First-principles data

Co1 Ir1 Zr6 (I4/mmm, #139), cell parameters taken from Ti6IrCo by r²SCAN → average distance from each atom to its closest neighbor 2.688 Å, mean first-shell distance at the Zr site 2.898 Å
AgBC4P4 (P-43m) by PBEsol → real refractive index (193 nm) 1.647, imaginary refractive index (193 nm) 0.631, directionally averaged long-wavelength refractive index 1.971, birefringence Δn (ne − no) 0.000
B1 Ga1 In2 N4 (I-42m, #121) by AM05 → calculated smallest direct gap 0.515 eV
Cu1 Ga2 Hf1 (Cmcm, #63) by BEEF-vdW → E_f -0.28 eV atom⁻¹
Cd1 Se7 Zn6 (R3m, #160), +1.5% (0001) biaxial strain by r²SCAN → me* 0.12 mₑ
As1 O8 Sc2 V1 (Amm2, #38) by r²SCAN → cell volume per atom 13.0 Å³ per atom
Ca1 Pb2 S4 Sr1 (P2/m, #10) by HSE06 → calculated band gap 2.40 eV
Rb2Ga2As2O (C2/m) by PBEsol → isotropic aggregate VS 2.152 km s⁻¹, elastic Debye temperature θD 245.9 K
B2 Ca1 Se6 Y1 (R-3, #148) by HSE06 → calculated band gap 0.00 eV
Hg1 Mg1 Se5 Zn3 (Imm2, #44) by PET-MAD-S 1.6 (machine-learned potential) → lowest optical phonon frequency at Γ (imaginary shown as negative) 26.86 cm-1
Cl6 Hg1 Mn1 Na2 (R3, #146) by PBEsol → me* 0.51 mₑ
Ca2 O6 Sc1 V1 (P4/mmm, #123) by PBEsol → density of states within about 0.2 eV of the Fermi energy 0.105 states/eV per atom
Fe5 Ir1 (Amm2, #38) by LDA (remark: doubtful) → max. atomic spin moment ms 0.139 μB
Co1 Ge2 Ni3 Si2 (Pm, #6) by MACE-MPA-0 (machine-learned potential) → lowest optical phonon frequency at Γ (imaginary shown as negative) 122.8 cm-1
Al4 Pt2 Ti1 (R-3m, #166) by PBEsol+DMFT → max. long-lived d moment (PM state) 0.604 μB, maximum short-time (τ = 0) d-shell moment 1.748 μB, quasi-particle mass in units of the bare band mass 1.369
Cd2 Se3 Te3 Zn4 (P3m1, #156) by PBEsol → bulk modulus 52 GPa
Co2 Fe2 Mn3 (Fmmm, #69), pressurized to 1.5 GPa by PBEsol → calculated band gap 0.00 eV
Rb2NiCl5 (I4mm) by HSE06 → total magnetic moment per atom 0.12 μB/atom
F3 Na1 V1 (Imma, #74) by HSE06 → calculated band gap 2.64 eV
Mg7 Tl1 (P-6m2, #187) by MACE-MPA-0 (machine-learned potential) → lowest optical phonon frequency at Γ (imaginary shown as negative) 68.19 cm-1
Ag2 Ba1 Mg1 O8 V2 (P-3, #147), +1.6% [0001] uniaxial strain, lateral dimensions fixed by HSE06+BSE → binding energy of the first direct exciton 1.012 eV, excitation energy of the lowest-lying bright excitonic state 3.711 eV, index of refraction at 589 nm (excitons included) 2.165
Mn4Be3S6Se (R3m) by PET-OMat-S (machine-learned potential) → lowest optical phonon frequency at Γ (imaginary shown as negative) 30.62 cm-1
YAuO2 (P63/mmc), -0.5% biaxial strain in the (0001) plane by HSE06@PBE → calculated smallest direct gap 3.396 eV
Fe5 Ta3 (R32, #155) by PBEsol → density of states within about 0.2 eV of the Fermi energy 0.951 states/eV per atom, DOS spin polarization near EF -22.64 %, max. atomic spin moment ms 1.483 μB